We ran PBEsol on TaNb2Mo3 (Pmma) and found that its lowest zone-center optical phonon frequency (negative if imaginary) is 73.50 cm-1.

When Pd8Cu3 (C2/m) is calculated with PET-OMat-S (machine-learned potential), the lowest zone-center optical phonon frequency (negative if imaginary) is 62.62 cm-1.

We ran r2SCAN on Hf2TiVN4 (R-3m) and found that its lowest zone-center optical phonon frequency (negative if imaginary) is 88.79 cm-1.

When FrLuS2 (P63/mmc) is calculated with PET-MAD-S 1.6 (machine-learned potential), the lowest zone-center optical phonon frequency (negative if imaginary) is 28.13 cm-1.